{"compound": "4H-silicon carbide", "system": "substitutional Al impurity at the Si site next to interstitial H, 4H polytype, charge -1, spin 1/2, on the quasi-cubic site of Si, about Cs symmetry, nucleus: H with 3 Si at 1.94 to 2.02 Å and 3 C at 2.06 to 2.12 Å, part of the defect and with the most spin", "method": "r2SCAN on HSE06 geometries", "remark": "this charge is never the stable one", "isotropic ¹H HFCC a_iso [MHz]": 1039, "T(¹H) (A∥ = A_iso + 2T) [MHz]": 1.00, "spin density integrated over the atom's Voronoi cell [electrons]": 0.466}
{"compound": "α-Al2O3", "space_group": "R-3c", "system": "Mg on Al's site next to interstitial H, charge -1, spin 1/2, about C3 symmetry, nucleus: H with 1 Mg at 1.90 Å, 1 Al at 1.91 Å and 6 O at 2.03 to 2.10 Å, part of the defect and with the most spin", "method": "DD-PBE0 on HSE06 geometries", "remark": "this charge is never the stable one", "isotropic ¹H HFCC a_iso [MHz]": 1451, "T(¹H) (A∥ = A_iso + 2T) [MHz]": 7.84, "spin density integrated over the atom's Voronoi cell [electrons]": 0.683}